Task: estimate the r2SCAN with spin-orbit coupling result for AuSiY (space group P6_3mc).
Answer: average band spin splitting at the Fermi energy calculated with r2SCAN 25 meV